Simulation summary

LiFePO4 (Pnma) | PBE0 | calculated direct band gap 4.98 eV